DFT results

Fm-3m RbH(110) on Fd-3m MgAl2O4(110), fit 2
functional: r2SCAN+rVV10 with HSE06 band edges
valence-band offset (RbH minus MgAl<sub>2</sub>O<sub>4</sub>): 2.22 eV
conduction-band offset (RbH minus MgAl<sub>2</sub>O<sub>4</sub>): -1.15 eV